[r2SCAN] La2TiVS6 (lanthanum titanium vanadium sulfide) in P2_1/c: Neel temperature = 48 K, mean field temperature = 64 K, Curie Weiss temperature = -78 K, magnon bandwidth = 12 meV, fastest magnon speed = 8.9 km/s, slowest magnon speed = 5.1 km/s